Computed values

NaCl-type magnesium selenide, H interstitial defect | r²SCAN with HSE06 band edges | unpaired electron number in the q = +1 state: 0.00 | unpaired electron number in the q = 0 state: 1 | unpaired electron number in the q = -1 state: 0.00
SrMg₂Bi₂ (P3̄m1), Bi self-interstitial | r²SCAN+rVV10 with HSE06 band edges | unpaired electron number in the q = +3 state: 0.00 | unpaired electron number in the q = +2 state: 1 | unpaired electron number in the q = 0 state: 1 | unpaired electron number in the q = -1 state: 0.00
bismuth oxyiodate (BiO(IO₃)) (Pca2₁), C dopant on an O site, site 4a at 0.15 0.7 0.23 | r²SCAN+rVV10 with HSE06 band edges (remark: further charges may be stable) | unpaired electron number in the q = +4 state: 0.00 | unpaired electron number in the q = +2 state: 0.00 | unpaired electron number in the q = -1 state: 1 | unpaired electron number in the q = -2 state: 0.00
yttrium oxytelluride (Y₂O₂Te) (I4/mmm), O monovacancy | r²SCAN with HSE06 band edges (remark: further charges may be stable) | unpaired electron number in the q = +2 state: 0.00 | unpaired electron number in the q = +1 state: 1 | unpaired electron number in the q = 0 state: 0.00
Cd2ZnTe3 (Cc), Te on Zn's site | r²SCAN+rVV10 with HSE06 band edges | unpaired electron number in the q = +2 state: 0.00 | unpaired electron number in the q = +1 state: 1 | unpaired electron number in the q = 0 state: 0.00 | unpaired electron number in the q = -1 state: 1 | unpaired electron number in the q = -2 state: 0.00
Ba(PF6)F (P-1), Na on Ba's site | r²SCAN with HSE06 band edges (remark: further charges may be stable) | unpaired electron number in the q = 0 state: 1 | unpaired electron number in the q = -1 state: 0.00
KSrCoH₆ (F4̄3m), La dopant on a Sr site | r²SCAN with HSE06 band edges (remark: further charges may be stable) | unpaired electron number in the q = +1 state: 0.00 | unpaired electron number in the q = 0 state: 1
BaHfSi₃O₉ (P6̄c2), K dopant on a Ba site | r²SCAN with HSE06 band edges (remark: further charges may be stable) | unpaired electron number in the q = 0 state: 1 | unpaired electron number in the q = -1 state: 0.00